Computed values

Task: estimate the r2SCAN+rVV10 result for Ba2CaYTe4 (No. 10).
Answer: C46 14.8 GPa

Task: estimate the r2SCAN meta-GGA result for CaRu2GaC (Cmcm).
Answer: C11 182 GPa, C12 101 GPa, C13 124 GPa, C22 247 GPa, C23 117 GPa and C33 209 GPa

Task: estimate the r2SCAN meta-GGA result for AgSO4 (P-1).
Answer: C45 9.4 GPa, C46 -14.8 GPa and C56 -8.1 GPa

Task: estimate the r2SCAN+U result for ZrV(PO4)2 (No. 12).
Answer: C46 9.6 GPa